Simulation summary

At the r2SCAN level, FePd$_{9}$Te$_{2}$ in No. 123 shows a magnetic moment of 0.00 μB/atom.
According to r²SCAN+rVV10, Y$_{4}$SnTe$_{2}$S in No. 74 has a Drude plasma energy ħΩ_p of 3.17 eV, an rms Fermi velocity ⟨v_F²⟩^(1/2) of 5.28 ×10⁵ m/s, a ρλ of 27.5 ×10⁻¹⁶ Ω m², a smallest principal plasma frequency of 2.89 eV, a highest plasma frequency ω$_{p}$ in any direction of 3.35 eV and a figure of merit ρλ along the optimal transport axis of 25.2 ×10⁻¹⁶ Ω m².
At the r²SCAN+rVV10 level, RbAuPo in No. 51 shows an avg. Bader vol. (Rb) of 29.8 Å³, an avg. Bader vol. (Au) of 32.1 Å³ and an avg. Bader vol. (Po) of 49.3 Å³.
At the r2SCAN level, Y$_{9}$Mg$_{3}$C$_{2}$ in No. 164 shows a modulus of rigidity of 25.3 GPa, an elastic modulus (E) of 65.6 GPa, a Poisson's ratio of 0.30, a ρ$_{calc}$ of 3.96 g cm⁻³, a bulk modulus under hydrostatic loading of 53.5 GPa and a universal anisotropic index of 2.6.